First-principles data

Compound & Symmetry & Method & Result \\
\hline
Sc$_3$Li$_2$RbO$_6$ & #10 & HSE06 & calculated least direct gap 5.18 eV \\
GdSi$_{23}$O$_{47}$F & #1 & r²SCAN & density 2.79 g/cm³; energy above competing phases 41 meV/atom; cohesive energy 6.44 eV/atom \\